Calculated properties

Co2Pd2Pt (space group I4mm, no. 107) (on the lattice of Co2Pd2Ni) was studied in PBEsol, where its net spin moment equals 0.83 μB per atom.
CaNb2O6 (space group C2/m, no. 12) was studied in MS-B86bl, where its computed electronic band gap equals 4.04 eV.